Crystal & System & Method & Remark & Result \\
\hline
amorphous indium gallium zinc oxide with an atomic ratio of In:Ga:Zn = 5:1:3 & O atom (bonded to 2 In and 2 Zn; 3.18 Å from the defect) at an O vacancy (charge 0; the missing O was bonded to 1 In, 1 Ga and 1 Zn; nearest metals Ga at 1.4 Å, Zn at 1.6 Å, In at 2.1 Å, Zn at 3.3 Å and Zn at 3.4 Å) & r2SCAN meta-GGA & not checked against measurements; a learned potential made the glass; with the core hole its sign may differ & initial-state O 1s binding-energy shift (relative to its element's mean in the defect-free film) -0.16 eV; initial-state O 1s binding-energy shift (relative to the same atom without the defect) 0.10 eV \\
amorphous GaZnO_x (Ga/Zn = 1/5) & O atom (of a hydroxyl; neighbours Zn at 2.01 Å (which has 4 O), Zn at 2.06 Å (4 O), Zn at 2.10 Å (4 O); H at 0.968 Å; 0.97 Å from the defect) at interstitial H (charge +1; as a hydroxyl; nearest metals Zn at 2.6 Å, Zn at 2.6 Å, Zn at 2.7 Å, Zn at 3.1 Å and Ga at 3.4 Å) & r2SCAN meta-GGA & not checked against measurements; a learned potential made the glass; includes a lasting rearrangement of the glass; without the cell's charged background, about 0.2 eV higher per unit of positive charge; with the core hole its sign may differ & initial-state O 1s binding-energy shift (relative to its element's mean in the defect-free film) 0.82 eV; initial-state O 1s binding-energy shift (relative to the same atom without the defect) 1.05 eV \\
non-crystalline Ga$_{2}$O$_{3}$ & O atom (bonded to 3 Ga; 2.67 Å from the defect) at an O vacancy holding one H (charge +1; as H on metal; the missing O was bonded to 3 Ga; nearest metals Ga at 1.7 Å, Ga at 2.1 Å, Ga at 2.3 Å, Ga at 3.3 Å and Ga at 3.3 Å) & r2SCAN meta-GGA & not checked against measurements; a learned potential made the glass; without the cell's charged background, about 0.2 eV higher per unit of positive charge; with the core hole its sign may differ & initial-state O 1s binding-energy shift (relative to its element's mean in the defect-free film) 0.09 eV; initial-state O 1s binding-energy shift (relative to the same atom without the defect) 0.17 eV \\
amorphous indium gallium zinc oxide with an atomic ratio of In:Ga:Zn = 4:2:3 & O atom (bonded to 1 Ga and 3 Zn; 3.30 Å from the defect) at an O vacancy holding one H (charge -1; as H on metal; the missing O was bonded to 1 In, 1 Ga and 2 Zn; nearest metals Ga at 1.7 Å, Zn at 1.9 Å, Zn at 1.9 Å, In at 2.6 Å and Ga at 3.2 Å) & r2SCAN meta-GGA & not checked against measurements; a learned potential made the glass; metals trap two of the electrons, and in HSE06 such forms are almost never as stable as charge +1; without the cell's charged background, about 0.2 eV higher per unit of positive charge; with the core hole its sign may differ & initial-state O 1s binding-energy shift (relative to its element's mean in the defect-free film) 0.26 eV; initial-state O 1s binding-energy shift (relative to the same atom without the defect) -0.22 eV \\
amorphous GaZnO_x (Ga/Zn = 1/1) & O atom (neighbours Ga at 1.91 Å (which has 4 O), Zn at 1.92 Å (4 O), Zn at 1.98 Å (4 O), Zn at 2.17 Å (4 O); 3.84 Å from the defect) at an O vacancy (charge 0; the missing O was bonded to 2 Ga and 1 Zn; nearest metals Ga at 1.5 Å, Ga at 1.7 Å, Ga at 3.5 Å, Ga at 3.6 Å and Zn at 3.6 Å) & r2SCAN meta-GGA & not checked against measurements; a learned potential made the glass; includes a lasting rearrangement of the glass; with the core hole its sign may differ & initial-state O 1s binding-energy shift (relative to its element's mean in the defect-free film) -0.14 eV; initial-state O 1s binding-energy shift (relative to the same atom without the defect) 0.36 eV \\
amorphous InGaO_x (In/Ga = 1/1) & O atom (bonded to 3 In and 1 Ga; 2.83 Å from the defect) at an O vacancy with one H 2.1 Å away (charge -1; as H on metal; the missing O was bonded to 3 Ga; the metals nearest to the vacant site are Ga at 1.7 Å, In at 1.7 Å, Ga at 2.7 Å, Ga at 3.3 Å and Ga at 3.4 Å) & r2SCAN meta-GGA & not checked against measurements; a learned potential made the glass; metals trap two of the electrons, and in HSE06 such forms are almost never as stable as charge +1; includes a lasting rearrangement of the glass; without the cell's charged background, about 0.2 eV higher per unit of positive charge; with the core hole its sign may differ & initial-state O 1s binding-energy shift (relative to its element's mean in the defect-free film) 0.25 eV; initial-state O 1s binding-energy shift (relative to the same atom without the defect) -0.39 eV \\
amorphous In-Ga-Zn oxide (In:Ga:Zn = 2:3:1) & O atom (bonded to 2 Ga and 1 Zn; 3.48 Å from the defect) at interstitial H (charge +1; as a hydroxyl; nearest metals Ga at 2.5 Å, In at 2.6 Å, Zn at 2.7 Å, In at 2.8 Å and Ga at 2.8 Å) & r2SCAN meta-GGA & not checked against measurements; a learned potential made the glass; without the cell's charged background, about 0.2 eV higher per unit of positive charge; with the core hole its sign may differ & initial-state O 1s binding-energy shift (relative to its element's mean in the defect-free film) 0.23 eV; initial-state O 1s binding-energy shift (relative to the same atom without the defect) 0.14 eV \\
amorphous In-Ga-Zn oxide (In:Ga:Zn = 3:2:1) & O atom (bonded to 2 In and 2 Ga; 3.40 Å from the defect) at interstitial H (charge +1; as a hydroxyl; nearest metals Ga at 2.5 Å, In at 2.6 Å, In at 2.8 Å, In at 3.1 Å and In at 3.3 Å) & r2SCAN meta-GGA & not checked against measurements; a learned potential made the glass; without the cell's charged background, about 0.2 eV higher per unit of positive charge; with the core hole its sign may differ & initial-state O 1s binding-energy shift (relative to its element's mean in the defect-free film) 0.42 eV; initial-state O 1s binding-energy shift (relative to the same atom without the defect) 0.06 eV \\
amorphous InGaO_x (In/Ga = 2/1) & O atom (bonded to 3 In and 1 Ga; 3.24 Å from the defect) at interstitial H (charge -1; as a hydroxyl; nearest metals Ga at 2.3 Å, Ga at 2.4 Å, In at 2.6 Å, In at 2.8 Å and Ga at 3.0 Å) & r2SCAN meta-GGA & not checked against measurements; a learned potential made the glass; it may ionize in a larger cell; metals trap two of the electrons, and in HSE06 such forms are almost never as stable as charge +1; includes a lasting rearrangement of the glass; without the cell's charged background, about 0.2 eV higher per unit of positive charge; with the core hole its sign may differ & initial-state O 1s binding-energy shift (relative to its element's mean in the defect-free film) 0.15 eV; initial-state O 1s binding-energy shift (relative to the same atom without the defect) 0.08 eV \\
amorphous In-Ga-Zn oxide (In:Ga:Zn = 1:4:1) & O atom (bonded to 2 Ga and 1 Zn; to 2 Ga and 2 Zn without the defect; 2.93 Å from the defect) at an O vacancy holding two H (charge 0; as two H on metals; the missing O was bonded to 1 In, 1 Ga and 1 Zn; nearest metals Zn at 2.1 Å, Ga at 2.2 Å, In at 2.6 Å, Ga at 2.8 Å and Zn at 3.1 Å) & r2SCAN meta-GGA & not checked against measurements; a learned potential made the glass; with the core hole its sign may differ & initial-state O 1s binding-energy shift (relative to its element's mean in the defect-free film) 0.35 eV; initial-state O 1s binding-energy shift (relative to the same atom without the defect) 0.00 eV \\
amorphous indium gallium zinc oxide with an atomic ratio of In:Ga:Zn = 2:1:3 & interstitial H (charge +1) & r2SCAN meta-GGA & not checked against measurements; a learned potential made the glass; without the cell's charged background, about 0.2 eV higher per unit of positive charge; with the core hole its sign may differ; some sites include a lasting rearrangement of the glass & initial-state O 1s binding-energy shift (averaged over the O other than a hydroxyl's within 4 Å of the defect, relative to the same atoms without it, mean over 29 sites) 0.09 eV; initial-state O 1s binding-energy shift (averaged over the O other than a hydroxyl's within 4 Å of the defect, relative to the same atoms without it, lowest of 29 sites) -0.10 eV; initial-state O 1s binding-energy shift (averaged over the O other than a hydroxyl's within 4 Å of the defect, relative to the same atoms without it, highest of 29 sites) 0.22 eV \\
amorphous indium gallium zinc oxide with an atomic ratio of In:Ga:Zn = 1:2:1 & O atom (bonded to 2 Ga and 2 Zn; 2.50 Å from the defect) at an O vacancy (charge 0; the missing O was bonded to 2 Ga and 1 Zn; nearest metals Zn at 1.6 Å, Ga at 1.7 Å, Ga at 2.3 Å, Ga at 2.8 Å and Zn at 3.7 Å) & r2SCAN meta-GGA & not checked against measurements; a learned potential made the glass; with the core hole its sign may differ & initial-state O 1s binding-energy shift (relative to its element's mean in the defect-free film) 0.36 eV; initial-state O 1s binding-energy shift (relative to the same atom without the defect) 0.36 eV \\
amorphous InGaO_x (In/Ga = 1/5) & O atom (bonded to 1 In and 2 Ga; 3.28 Å from the defect) at interstitial H (charge -1; as a hydroxyl; nearest metals Ga at 2.6 Å, Ga at 2.6 Å, Ga at 2.7 Å, Ga at 2.8 Å and Ga at 3.0 Å) & r2SCAN meta-GGA & not checked against measurements; a learned potential made the glass; metals trap two of the electrons, and in HSE06 such forms are almost never as stable as charge +1; includes a lasting rearrangement of the glass; without the cell's charged background, about 0.2 eV higher per unit of positive charge; with the core hole its sign may differ & initial-state O 1s binding-energy shift (relative to its element's mean in the defect-free film) -0.27 eV; initial-state O 1s binding-energy shift (relative to the same atom without the defect) 0.11 eV \\
amorphous In-Zn oxide (In:Zn = 2:1) & O atom (neighbours Zn at 1.92 Å (which has 4 O), Zn at 2.02 Å (5 O), In at 2.15 Å (5 O), In at 2.23 Å (6 O)), defect-free, quenched sample 7 & r2SCAN meta-GGA & not checked against measurements; a learned potential made the glass & initial-state O 1s binding-energy shift (relative to its element's mean in the defect-free film) 0.34 eV \\
amorphous indium gallium zinc oxide with an atomic ratio of In:Ga:Zn = 1:1:2 & O atom (bonded to 1 In, 1 Ga and 2 Zn; 2.65 Å from the defect) at interstitial H (charge -1; as a hydroxyl; nearest metals Ga at 2.3 Å, Ga at 2.4 Å, In at 2.8 Å, In at 2.8 Å and Zn at 2.9 Å) & r2SCAN meta-GGA & not checked against measurements; a learned potential made the glass; it may ionize in a larger cell; metals trap two of the electrons, and in HSE06 such forms are almost never as stable as charge +1; includes a lasting rearrangement of the glass; without the cell's charged background, about 0.2 eV higher per unit of positive charge; with the core hole its sign may differ & initial-state O 1s binding-energy shift (relative to its element's mean in the defect-free film) 0.31 eV; initial-state O 1s binding-energy shift (relative to the same atom without the defect) -0.07 eV \\
non-crystalline In$_{2}$O$_{3}$ & O atom (bonded to 3 In; 3.66 Å from the defect) at an O vacancy (charge 0; the missing O was bonded to 3 In; nearest metals In at 1.9 Å, In at 2.0 Å, In at 2.3 Å, In at 2.5 Å and In at 3.4 Å) & r2SCAN meta-GGA & not checked against measurements; a learned potential made the glass; it may ionize in a larger cell; includes a lasting rearrangement of the glass; with the core hole its sign may differ & initial-state O 1s binding-energy shift (relative to its element's mean in the defect-free film) 0.04 eV; initial-state O 1s binding-energy shift (relative to the same atom without the defect) -0.01 eV \\
amorphous indium gallium zinc oxide with an atomic ratio of In:Ga:Zn = 3:1:1 & O atom (bonded to 3 In and 1 Zn; 3.75 Å from the defect) at interstitial H (charge -1; as H on metal; nearest metals Zn at 1.9 Å, In at 1.9 Å, In at 2.1 Å, In at 3.1 Å and In at 3.2 Å) & r2SCAN meta-GGA & not checked against measurements; a learned potential made the glass; usually not the lowest form at this charge; includes a lasting rearrangement of the glass; without the cell's charged background, about 0.2 eV higher per unit of positive charge; with the core hole its sign may differ & initial-state O 1s binding-energy shift (relative to its element's mean in the defect-free film) 0.02 eV; initial-state O 1s binding-energy shift (relative to the same atom without the defect) -0.04 eV \\
amorphous Ga-Zn oxide (Ga:Zn = 2:1) & O atom (bonded to 2 Ga and 2 Zn; 2.74 Å from the defect) at an O vacancy holding one H (charge -1; as H on metal; the missing O was bonded to 3 Ga; nearest metals Ga at 1.5 Å, Ga at 1.7 Å, Ga at 2.1 Å, Zn at 3.6 Å and Ga at 3.6 Å) & r2SCAN meta-GGA & not checked against measurements; a learned potential made the glass; metals trap two of the electrons; without the cell's charged background, about 0.2 eV higher per unit of positive charge; with the core hole its sign may differ & initial-state O 1s binding-energy shift (relative to its element's mean in the defect-free film) -0.09 eV; initial-state O 1s binding-energy shift (relative to the same atom without the defect) -0.04 eV \\
amorphous indium gallium zinc oxide with an atomic ratio of In:Ga:Zn = 10:1:1 & O atom (bonded to 3 In; 3.79 Å from the defect) at interstitial H (charge +1; as a hydroxyl; nearest metals In at 2.5 Å, In at 2.6 Å, In at 2.6 Å, In at 2.7 Å and In at 3.2 Å) & r2SCAN meta-GGA & not checked against measurements; a learned potential made the glass; without the cell's charged background, about 0.2 eV higher per unit of positive charge; with the core hole its sign may differ & initial-state O 1s binding-energy shift (relative to its element's mean in the defect-free film) 0.04 eV; initial-state O 1s binding-energy shift (relative to the same atom without the defect) 0.08 eV \\
reduced-density amorphous InGaZnO$_{4}$ (ρ = 5.53 g cm⁻³) & O atom (bonded to 2 In, 1 Ga and 1 Zn; 3.30 Å from the defect) at interstitial H (charge +1; as a hydroxyl; nearest metals In at 2.7 Å, In at 2.8 Å, In at 3.0 Å, Ga at 3.2 Å and Ga at 3.3 Å) & r2SCAN meta-GGA & not checked against measurements; a learned potential made the glass; includes a lasting rearrangement of the glass; without the cell's charged background, about 0.2 eV higher per unit of positive charge; with the core hole its sign may differ & initial-state O 1s binding-energy shift (relative to its element's mean in the defect-free film) 0.05 eV; initial-state O 1s binding-energy shift (relative to the same atom without the defect) 0.78 eV \\
amorphous InGaO_x (In/Ga = 1/2) & O atom (bonded to 1 In and 3 Ga; 2.56 Å from the defect) at interstitial H (charge -1; as H on metal; nearest metals Ga at 1.7 Å, In at 1.9 Å, Ga at 3.0 Å, Ga at 3.3 Å and In at 3.3 Å) & r2SCAN meta-GGA & not checked against measurements; a learned potential made the glass; usually not the lowest form at this charge; without the cell's charged background, about 0.2 eV higher per unit of positive charge; with the core hole its sign may differ & initial-state O 1s binding-energy shift (relative to its element's mean in the defect-free film) 0.71 eV; initial-state O 1s binding-energy shift (relative to the same atom without the defect) -0.35 eV \\
amorphous indium gallium zinc oxide with an atomic ratio of In:Ga:Zn = 2:1:1 & O atom (bonded to 3 In and 1 Ga; 2.77 Å from the defect) at an O vacancy (charge 0; the missing O was bonded to 3 In and 1 Zn; nearest metals In at 1.8 Å, Zn at 2.1 Å, In at 2.3 Å, In at 2.3 Å and Ga at 3.3 Å) & r2SCAN meta-GGA & not checked against measurements; a learned potential made the glass; with the core hole its sign may differ & initial-state O 1s binding-energy shift (relative to its element's mean in the defect-free film) -0.15 eV; initial-state O 1s binding-energy shift (relative to the same atom without the defect) 0.47 eV \\
amorphous In-Ga-Zn oxide (In:Ga:Zn = 5:1:6) & O atom (bonded to 1 In, 1 Ga and 1 Zn; 2.91 Å from the defect) at an O vacancy holding one H (charge -1; as H on metal; the missing O was bonded to 4 Zn; nearest metals Zn at 1.8 Å, Zn at 1.9 Å, Zn at 2.1 Å, Zn at 2.1 Å and Ga at 3.5 Å) & r2SCAN meta-GGA & not checked against measurements; a learned potential made the glass; it may ionize in a larger cell; metals trap two of the electrons, and in HSE06 such forms are almost never as stable as charge +1; without the cell's charged background, about 0.2 eV higher per unit of positive charge; with the core hole its sign may differ & initial-state O 1s binding-energy shift (relative to its element's mean in the defect-free film) 0.44 eV; initial-state O 1s binding-energy shift (relative to the same atom without the defect) 0.00 eV \\
amorphous In-Zn oxide (In:Zn = 1:1) & O atom (bonded to 4 In; 3.68 Å from the defect) at an O vacancy holding one H (charge +1; as H on metal; the missing O was bonded to 2 In and 2 Zn; nearest metals Zn at 1.9 Å, In at 2.1 Å, Zn at 2.6 Å, In at 3.0 Å and In at 3.6 Å) & r2SCAN meta-GGA & not checked against measurements; a learned potential made the glass; without the cell's charged background, about 0.2 eV higher per unit of positive charge; with the core hole its sign may differ & initial-state O 1s binding-energy shift (relative to its element's mean in the defect-free film) 0.42 eV; initial-state O 1s binding-energy shift (relative to the same atom without the defect) -0.09 eV \\